At the GGA-PBEsol level, Ti4CrMoCo2 (P4/mmm) (1 + 1 superlattice) shows a ρ_calc of 7.023 g/cm^3, a mean nearest-neighbor separation of 2.591 Å, a cell parameter a of 4.242 Å, a lattice constant c of 6.007 Å, an average distance between Cr and its 8 nearest neighbours of 2.615 Å and an average distance between Mo and its 8 nearest neighbours of 2.615 Å.
According to GGA-PBEsol, UCo2Ni2Sn (#44) (periodic 1/1 multilayer) has an average distance between Ni and its 6 nearest neighbours of 2.423 Å.
According to r²SCAN, VCuIn (#129) has a ρ_calc of 8.275 g/cm^3, a mean nearest-neighbor separation of 2.599 Å, a cell parameter a of 3.180 Å, a lattice constant c of 9.101 Å and an average distance between In and its 14 nearest neighbours of 2.928 Å.
According to HSE, Cs2KCu3AsP (R3m) has a mean atomic volume of 29.3 Å³/atom.
At the SOGGA level, BaMgCoGa2 (P4/mmm) shows a mean atomic volume of 20.9 Å³/atom.
According to GGA-PBEsol, Sr2CeZrN4 (P2/c) (2 + 2 superlattice) has a harmonic mean of the directional hole effective masses of 0.646 m₀.
At the GGA-PBEsol level, MgZnO2 (#156) (periodic 2/2 multilayer) shows a compression modulus of 131 GPa.
At the MACE-MPA-0 (machine-learned potential) level, Ga2AlBP3Sb (#156) (periodic 1/1 multilayer) shows a mean atomic volume of 20.3 Å³/atom.
According to SevenNet-0 (machine-learned potential), Zn2SeS (#156) (periodic 4/4 multilayer) has a mean atomic volume of 21.9 Å³/atom.
At the MACE-MPA-0 (machine-learned potential) level, Pt3PdCoNiGe6 (Pm) shows an elastic Debye temperature θ_D of 244.1 K.
At the PET-OMAD-S (machine-learned potential) level, BaCaSTe (#11) shows a mean atomic volume of 31.2 Å³/atom.
At the EV93 level, Ba2Sr2Pt2AuZn (P3m1) (4 + 4 superlattice) shows a calculated energy band gap of 0.00 eV.
According to GFN1-xTB (tight binding), AgCu2Br4 (P-42m) has a mean atomic volume of 29.1 Å³/atom.
At the HSE level, Mg4ZnHgAs4 (#156) (periodic 2/2 multilayer) shows a ρ_calc of 5.272 g/cm^3, a mean nearest-neighbor separation of 2.668 Å, a cell parameter a of 4.214 Å, a lattice constant c of 27.16 Å, an average distance between Zn and its 7 nearest neighbours of 2.782 Å and an average distance between Hg and its 7 nearest neighbours of 2.834 Å.
At the GGA-PBEsol level, TiNb (#164) (periodic 4/4 multilayer) shows a mean atomic volume of 17.3 Å³/atom.
At the r²SCAN level, Ba2Au2GaSn (#26) (periodic 1/1 multilayer) shows an average DOS within approximately ±0.4 eV of the Fermi level of 0.564 states/eV per atom.